r²SCAN run on PtNi3 (R-3m) finished: net magnetization = 0.7 Bohr magnetons per atom [measured: Ni0.75Pt0.25 (alloy): saturation moment per atom = 0.44 μB]
HSE06 run on FeCo2Al3 (P4/mmm), (110) surface, 6.0 Å film (remark: doubtful) finished: net magnetization = 0.8 Bohr magnetons per atom